First-principles data

When an O atom (bonded to 2 In and 2 Ga; 3.91 Å from the defect) at an O vacancy with one H 2.1 Å away (charge -1; as H on metal; the missing O was bonded to 1 In, 1 Ga and 1 Zn; the metals nearest to the vacant site are Zn at 1.5 Å, Ga at 1.6 Å, In at 2.4 Å, Ga at 3.1 Å and Zn at 3.3 Å) in a-In–Ga–Zn–O with cation ratio In:Ga:Zn = 1:3:2 is calculated with DFT (r2SCAN) (remark: not checked against measurements; a learned potential made the glass; the structure isn't a minimum in HSE06; metals trap two of the electrons, and in HSE06 such forms are almost never as stable as charge +1; without the cell's charged background, about 0.2 eV higher per unit of positive charge; with the core hole its sign may differ), the initial-state O 1s core-level shift (CLS) from the mean O binding energy in the defect-free film is 0.38 eV and the initial-state O 1s core-level shift (CLS) from the same atom's binding energy in the pristine structure is -0.04 eV. We ran DFT (r2SCAN) on an O atom (bonded to 2 Ga and 1 Zn; 2.77 Å from the defect) (the higher in shift of 2 such) at interstitial H (charge -1; as H on metal; nearest metals Ga at 1.6 Å, Ga at 2.7 Å, Zn at 3.0 Å, Zn at 3.0 Å and Ga at 3.1 Å) in amorphous Ga-Zn oxide (Ga:Zn = 2:1) (remark: not checked against measurements; a learned potential made the glass; usually not the lowest form at this charge; without the cell's charged background, about 0.2 eV higher per unit of positive charge; with the core hole its sign may differ) and found that its initial-state O 1s core-level shift (CLS) from the mean O binding energy in the defect-free film is -0.22 eV and its initial-state O 1s core-level shift (CLS) from the same atom's binding energy in the pristine structure is -0.18 eV.